| Compound | Space group | System | Functional | Electron affinity (EA) [eV] |
|---|---|---|---|---|
| (110)-oriented Ga2 N1 P1 surface | Pmc2_1, no. 26 | 6.1 Å film | DFT (r2SCAN) | 3.6 |